Simulation summary

Crystal & Space group & Case & Functional & Remark & Result & lab value \\
\hline
hexagonal HfSeTe & P-6m2, no. 187 & -1% biaxial strain in the (0001) plane & DFT-LDA & - & energy relative to the unstrained cell 1.716 meV/atom; mean in-plane stress, positive in tension -1.164 GPa & - \\
monoclinic In3AlN2As2 & C2, no. 5 & - & DFT-LDA & - & density of states within about 0.2 eV of the Fermi level 0.037 states/eV per atom & - \\
alpha-MnTe & - & - & DFT (PBE) & not the ground state & spin polarisation near the Fermi level -6.59 %; largest spin moment on one atom 3.830 μB & ordered moment = 5 μB (NiAs type, for Mn) \\
rhombohedral Cs4Mn3ZnF12 (cesium manganese zinc fluoride) & R-3m, no. 166 & - & r2SCAN meta-GGA & - & largest spin moment on one atom 4.610 μB & - \\
orthorhombic Pt3Zn3As2 (platinum zinc arsenide) & Pmm2, no. 25 & - & PET-OMat-S (machine-learned potential) & without LO-TO splitting & highest zone-center phonon frequency 200 cm-1 & - \\
rhombohedral Li2NbPO6 & R3, no. 146 & - & DFT (PBEsol) & - & lowest optical phonon at the zone centre (negative if imaginary) 192.8 cm⁻¹ & - \\
rhombohedral Cd2SiGeO6 & R-3, no. 148 & - & DFT (PBEsol) & - & mean electron effective mass 0.22 m_e & - \\
tetragonal VO2 (vanadium oxide) & P42/mnm, no. 136 & on the lattice of SnO2 & PET-OMat-S (machine-learned potential) & without LO-TO splitting & highest zone-center phonon frequency 472 cm-1 & unstrained VO2 (low-temperature phase, P21/c): highest zone-centre phonon = 710 cm⁻¹ (infrared-active, E perpendicular to a_m, infrared spectroscopy) \\